Computed values

compound & space group & system & theory & calculated band gap [eV] \\
\hline
Ca-Pt-Al compound CaPtAl & Pbcm, #57 & (010)-oriented surface, 11.3 Å film & HSE06 & 0.0 \\